First-principles data

DFT-r2SCAN predicts that EuAuIn<sub>4</sub> (001) [No. 63] (a half layer of In termination above In and EuAuIn) has a moment within spheres of topmost atoms (Eu) of 6.91 μB.

r2SCAN+U gives Co<sub>3</sub>Cr<sub>4</sub>(PO<sub>4</sub>)<sub>6</sub> (010) [No. 2] (O (out of CrO<sub>3</sub>) termination above CrO<sub>2</sub> (out of CrO<sub>3</sub>) and P) a moment within spheres of topmost atoms (Cr) of 2.31 μB and a moment within spheres of topmost atoms (Co) of 2.54 μB.

DFT-r2SCAN predicts that Heusler Ni<sub>2</sub>MnSb (111) (a half layer of Sb termination above Ni) has a moment within spheres of topmost atoms (Mn) of 3.88 μB.

r2SCAN+rVV10 predicts that C<sub>8</sub>H<sub>8</sub>Br<sub>2</sub>CoN<sub>2</sub>S<sub>2</sub> (11-1) [No. 15] (H termination above H and C) has a moment within spheres of topmost atoms (Co) of 2.37 μB.

r2SCAN+U gives calcite-type iron borate (10-11) (a half layer of Fe termination above O) a moment within spheres of topmost atoms (Fe) of 3.68 μB.

r2SCAN+U predicts that orthorhombic yttrium orthoferrite (001) (O termination above 2 O and Y) has a moment within spheres of topmost atoms (Fe) of 3.78 μB.

DFT-r2SCAN predicts that dichromium carbide (101) [No. 58] (Cr termination above C) has a moment within spheres of topmost atoms (Cr) of 2.48 μB.

r2SCAN+U predicts that schafarzikite-type MnSb<sub>2</sub>O<sub>4</sub> (210) (a half layer of Mn termination above SbO<sub>2</sub>) has a moment within spheres of topmost atoms (Mn) of 3.87 μB.

DFT-r2SCAN predicts that MnCo<sub>3</sub>Ga<sub>4</sub> (001) [No. 123] (a half layer of Mn termination above Ga) has a moment within spheres of topmost atoms (Mn) of 4.05 μB and a moment within spheres of topmost atoms (Co) of 0.78 μB.

r2SCAN+U gives the (001) surface of Ca2GaMoO6 [P21/c] (ending in half a plane of Ca2O2 over 2 O) a moment within spheres of topmost atoms (Mo) of 0.47 μB.

DFT-r2SCAN gives the (101) surface of HoMn2Ge2 [I4/mmm] (ending in Ge over Mn) (remark: 4f moments left out) a moment within spheres of topmost atoms (Mn) of 3.95 μB.

DFT-r2SCAN predicts that the (001) surface of TaCoP [Pnma] (ending in Co over P) has a moment within spheres of topmost atoms (Co) of 1.41 μB.

DFT-r2SCAN gives V<sub>2</sub>P<sub>5</sub>O<sub>16</sub> (011) [No. 13] (O termination above O (out of PO), O, P (out of PO) and PO) a moment within spheres of topmost atoms (V) of 1.23 μB.

DFT-r2SCAN gives G-phase MnAl<sub>12</sub> (110) (Al termination above 2 Al) a moment within spheres of topmost atoms (Mn) of 2.45 μB.

r2SCAN+U gives the (100) surface of Co2Mn3O8 [Pmn21] (ending in Mn (out of MnO) over O (out of MnO) and O) a moment within spheres of topmost atoms (Mn) of 3.17 μB.

r2SCAN+rVV10 predicts that cesium europium bromide (001) [No. 62] (2 Br termination above Br) has a moment within spheres of topmost atoms (Eu) of 6.88 μB.